Calculated properties

We ran diffusion Monte Carlo on cohesion (with LDA's fixed nodes) on Ca2NI (R-3m) and found that its DMC cohesive energy is 3.80 eV per atom.
When Na5LiBi2 (P-6m2) is calculated with r2SCAN+rVV10, the ρ_calc is 3.91 g/cm³, the energy relative to competing phases is 12 meV per atom and the cohesive energy per atom is 2.06 eV per atom.
We ran DFT-PBE on Cu₂MgZrSe₄ (I-42m) and found that its E_form is -0.77 eV per atom.
When NaLiF₂ (Fd-3m) is calculated with r2SCAN, quasi-harmonic to first order, the α_V/3 at 300 K (r2SCAN) is 40.2 ppm/°C, the mode-averaged Grüneisen parameter at 300 K calculated with the r²SCAN functional is 1.99 and the (∂P/∂T)_V at 300 K (r2SCAN) is 7.01 MPa/K.